Compound; System; Functional; Remark; Result
vacancy-compensated Y-doped Pca2₁ ZrO₂ (Y on 6.25% of cation sites, vacancies on 1.56% of O sites) with the dopants filling adjacent cation planes normal to b in turn; Zr₃₀Y₂O₆₃ supercell, zero stress; DFT-PBEsol; -; "mean static dielectric constant at fixed strain 27.1; ε∞ (mean) 5.42; static dielectric tensor component ε11 at fixed strain, with 1 along the long axis a 22.6; clamped static relative permittivity along b 28.5; ε33^S (static, polar axis c) 30.2"
tetragonal (P42/nmc) HfO2 with Pb on 6.25% of the cation sites and compensating vacancies on 3.12% of the O sites; stress-free, one quasi-random Hf30Pb2O62 cell; DFT-HSE06; "the same calculation in r2SCAN+rVV10 missed its lab check; the tetragonal cell is distorted, and is tetragonal only on average"; "mean static dielectric constant at fixed strain 29.5; smallest principal static relative permittivity, strain-clamped 24.8; intermediate principal component of the static permittivity tensor (clamped) 29.4; highest principal component of the static clamped-strain permittivity 34.4"
rutile TiO₂ supercell (8 formula units) containing 1 oxygen vacancy and 2 Al substituting for Ti; -1% biaxially strained (100) film, most stable arrangement identified, space group P1, axes as in ideal rutile, single-domain state at constant strain and 0 K; DFT-PBEsol; "the same calculation in r2SCAN+rVV10 missed its lab check; undoped rutile TiO2 comes out much too soft"; "average total (electronic + ionic) dielectric constant 42.1; static out-of-plane permittivity 29.9; zero-frequency relative permittivity along a 29.9; zero-frequency dielectric constant for E ∥ b 28.4; total (ionic + electronic) dielectric constant in the c direction 68.1"
rutile TiO₂; (100) film strained 25% of the way to the lattice of WO2, space group Pnnm, the ideal rutile cell's axes, single domain at 0 K and fixed strain; r2SCAN+rVV10 with PBEsol's Born charges and ε∞; "this method missed its lab check; undoped rutile TiO2 comes out much too soft"; "average total (electronic + ionic) dielectric constant 253; static out-of-plane permittivity 200; zero-frequency relative permittivity along a 200; zero-frequency dielectric constant for E ∥ b 270; total (ionic + electronic) dielectric constant in the c direction 289"